Computed values

formula & system & theory & remark & A_iso(⁶⁹Ga) [MHz] & smallest-magnitude principal component of the ⁶⁹Ga HFC tensor [MHz] & intermediate-magnitude principal value of the ⁶⁹Ga hyperfine tensor [MHz] & ⁶⁹Ga hyperfine principal value (largest in magnitude) [MHz] \\
\hline
InGaZnO4 with an amorphous structure & Ga atom (neighbours O at 1.77, 1.79 and 1.88 Å; nearest metal Zn at 2.94 Å; 1.78 Å from the defect) at an O vacancy (charge +1; the missing O was bonded to 2 Ga and 1 Zn; nearest metals Ga at 1.8 Å, Ga at 1.8 Å, Zn at 2.4 Å, Ga at 3.9 Å and In at 3.9 Å) & LAK on r²SCAN geometries & not checked against measurements; a learned potential made the glass; the isotropic part lacks core polarization; this form is never the stable one in HSE06 & 562 & 509 & 513 & 665 \\